DFT results

anatase (O2Ti), N on the O site complexed with F on the O site, charge +1, spin 1/2, about Cs symmetry, nucleus: O with 3 Ti at 1.91 to 2.00 Å, 2.79 Å from the atom with the most spin, mean of 2 alike / HSE06 (remark: this charge is never the stable one) / net p-electron spin within the atom's projector augmented-wave sphere: 0.026 electrons
α-Al2O3, N on the O site complexed with F on the O site, charge +1, spin 1/2, about C1 symmetry, nucleus: O with 4 Al at 1.85 to 2.02 Å, 2.64 Å from the atom with the most spin / HSE06 / net p-electron spin within the atom's projector augmented-wave sphere: 0.032 electrons
monoclinic O2Zr (space group P21/c), O monovacancy complexed with Ca on the Zr site, charge -1, spin 1/2, on the O site with 3 Zr at a mean 2.09 Å, about C1 symmetry, nucleus: O with 4 Zr at 2.16 to 2.27 Å, 2.21 Å from the atom with the most spin / HSE06 / net p-electron spin within the atom's projector augmented-wave sphere: 0.005 electrons
beta-Ga2O3 (space group C2/m), Cl on O's site next to Mg on Ga's site, charge +1, spin 1/2, on the O site with 3 Ga at a mean 1.91 Å and the Ga site with 6 O at a mean 2.00 Å, about C1 symmetry, nucleus: O with 3 Ga at 1.85 to 1.93 Å, 2.74 Å from the atom with the most spin / HSE06 / net p-electron spin within the atom's projector augmented-wave sphere: 0.029 electrons
MgO, B on the Mg site complexed with B on the Mg site, charge -1, spin 1/2, about C2v symmetry, nucleus: O with 5 Mg at 1.91 to 2.06 Å, 2.54 Å from the atom with the most spin, mean of 2 alike / HSE06 / net p-electron spin within the atom's projector augmented-wave sphere: 0.056 electrons
AlN, O on the N site complexed with O on the N site, charge -1, spin 1/2, about C1 symmetry, nucleus: O with 3 Al at 1.80 to 1.91 Å, part of the defect, 1.91 Å from the atom with the most spin / HSE06 (remark: this charge is never the stable one) / net p-electron spin within the atom's projector augmented-wave sphere: 0.015 electrons
HfO4Zr (space group Pc), N on the O site complexed with La on the Zr site, polar orthorhombic phase, Hf and Zr in alternate (001) planes, charge +1, spin 1/2, on the O site with 2 Hf and 2 Zr at a mean 2.19 Å, about C1 symmetry, nucleus: O with 1 N at 1.35 Å, 1 Zr at 2.25 Å and 2 Hf at 2.33 to 2.45 Å, 1.35 Å from the atom with the most spin / HSE06 / net p-electron spin within the atom's projector augmented-wave sphere: 0.177 electrons
zircon-type HfO4Si, O monovacancy complexed with La on the Hf site, charge -2, spin 1/2, about Cs symmetry, nucleus: O with 1 Si at 1.70 Å and 2 Hf at 2.09 to 2.28 Å, 2.28 Å from the atom with the most spin / HSE06 / net p-electron spin within the atom's projector augmented-wave sphere: -0.004 electrons
monoclinic HfO2 (space group P21/c), Si on the Hf site complexed with Lu on the Hf site, charge 0, spin 1/2, about C1 symmetry, nucleus: O with 3 Hf at 2.11 to 2.16 Å and 1 O at 2.12 Å, with the most spin / HSE06 (remark: a lower, rearranged state exists) / net p-electron spin within the atom's projector augmented-wave sphere: 0.418 electrons
ZrSiO4 (space group I41/amd), La on Zr's site next to interstitial H, charge +1, spin 1/2, about C1 symmetry, nucleus: O with 1 Si at 1.60 Å, 1 Zr at 2.19 Å and 1 La at 2.40 Å, 2.6 Å from the atom with the most spin / HSE06 (remark: this charge is never the stable one) / net p-electron spin within the atom's projector augmented-wave sphere: 0.032 electrons
β-N4Si3, Ti on the Si site complexed with Mg on the Si site, charge -1, spin 1/2, about C1 symmetry, nucleus: N with 2 Si at 1.74 Å and 1 Mg at 2.02 Å, with the most spin / HSE06 / net p-electron spin within the atom's projector augmented-wave sphere: 0.489 electrons
hexagonal La2O3 (space group P-3m1), H interstitial defect complexed with Zr on the La site, charge +1, spin 1/2, about C1 symmetry, nucleus: O with 1 H at 1.02 Å and 5 La at 2.47 to 2.94 Å, 1.02 Å from the atom with the most spin / HSE06 (remark: this charge is never the stable one) / net p-electron spin within the atom's projector augmented-wave sphere: 0.079 electrons
low quartz (O2Si), Na interstitial defect complexed with N on the O site, charge -1, spin 1/2, about C1 symmetry, nucleus: O with 2 Si at 1.63 Å, 4.08 Å from the atom with the most spin / HSE06 (remark: this charge is never the stable one) / net p-electron spin within the atom's projector augmented-wave sphere: 0.003 electrons
rutile GeO2, W on the Ge site, charge +1, spin 1/2, about D2h symmetry, nucleus: O with 2 Ge at 1.89 to 1.94 Å and 1 W at 1.94 Å, 1.94 Å from the atom with the most spin, mean of 4 alike / HSE06 / net p-electron spin within the atom's projector augmented-wave sphere: -0.008 electrons
tetragonal SrTiO3 (space group I4/mcm), Pt on Ti's site, charge +1, spin 1/2, about C1 symmetry, nucleus: O with 1 Pt at 1.95 Å, 1 Ti at 2.01 Å and 2 Sr at 2.65 to 2.69 Å, 1.95 Å from the atom with the most spin / HSE06 (remark: some of the distortion may be the host's own) / net p-electron spin within the atom's projector augmented-wave sphere: 0.071 electrons
tetragonal rutile O2Sn, Cr on the Sn site, charge -1, spin 3/2, about D2h symmetry, nucleus: O with 1 Cr at 2.02 Å and 2 Sn at 2.03 to 2.04 Å, 2.02 Å from the atom with the most spin, mean of 4 alike / HSE06 / net p-electron spin within the atom's projector augmented-wave sphere: -0.006 electrons
c-BN, S on the N site complexed with C on the B site, charge +1, spin 1/2, about C3v symmetry, nucleus: N with 4 B at 1.54 to 1.56 Å, 3.68 Å from the atom with the most spin, mean of 3 alike / HSE06 / net p-electron spin within the atom's projector augmented-wave sphere: 0.003 electrons
bixbyite In2O3 (space group Ia-3), Au on the In site, charge +1, spin 1/2, on the In site with 6 O at a mean 2.18 Å, about Ci symmetry, nucleus: O with 1 Au at 2.03 Å and 3 In at 2.22 to 2.27 Å, 2.03 Å from the atom with the most spin, mean of 4 alike / HSE06 (remark: this charge is never the stable one) / net p-electron spin within the atom's projector augmented-wave sphere: 0.021 electrons
sinoite (N2OSi2), P on the Si site complexed with B on the Si site, charge -1, spin 1/2, about C1 symmetry, nucleus: N with 3 Si at 1.71 to 1.75 Å, 3.03 Å from the atom with the most spin / HSE06 (remark: this charge is never the stable one) / net p-electron spin within the atom's projector augmented-wave sphere: 0.016 electrons
OZn, Ga on the Zn site complexed with Cu on the Zn site, charge +1, spin 1/2, about C1 symmetry, nucleus: O with 1 Cu at 1.92 Å and 3 Zn at 1.95 to 2.00 Å, 1.92 Å from the atom with the most spin / HSE06 / net p-electron spin within the atom's projector augmented-wave sphere: 0.043 electrons